The band of the Si-O stretch of OH bonded to Si (mixed with the bend of OH bonded to Si; motion of the slab's own bonds; 5 modes per cell) at the reacting site after the step O-H* + HfCl4 → O-HfCl3* + HCl on OH-modified Si(111) with one Si–OH bond at every surface Si atom (1.2 nm² supercell) was studied in rev-vdW-DF2 (remark: an idealized termination; the product may have lower forms), where its harmonic vibrational frequency (intensity-weighted average) equals 788 1/cm.
Within LAK on r²SCAN geometries, an O atom (bonded to 3 In and 1 Zn; to 2 In and 1 Zn without the defect; 2.72 Å from the defect) at interstitial H (charge -1; as H on metal; nearest metals Zn at 1.6 Å, Zn at 1.7 Å, In at 2.9 Å, In at 3.3 Å and Zn at 3.6 Å) in amorphous In-Zn oxide (In:Zn = 2:1) (remark: such values missed their lab check; a learned potential made the glass; usually not the lowest form at this charge; includes a lasting rearrangement of the glass) is found to have an electric quadrupole coupling constant C_Q of the O-17 nucleus of -3.08 MHz.
Within r²SCAN+rVV10, W(NtBu)2(NMe2)2 adsorbed on bare GaAs(110) (undissociated, 0.55 molecules/nm²) is found to have a q_ads (Bader, net) of 0.08 e and an adsorption-induced vacuum level shift of -1.00 eV.
Within LAK on r²SCAN geometries, an O atom (bonded to 3 Ga; 3.60 Å from the defect) at an O vacancy (charge 0; the missing O was bonded to 3 Ga and 1 Zn; nearest metals Ga at 1.6 Å, Ga at 1.8 Å, Ga at 2.1 Å, Zn at 2.7 Å and Ga at 3.5 Å) in amorphous Ga-Zn oxide (Ga:Zn = 5:1) (remark: such values missed their lab check; a learned potential made the glass) is found to have an electric quadrupole coupling constant C_Q of the O-17 nucleus of 5.36 MHz.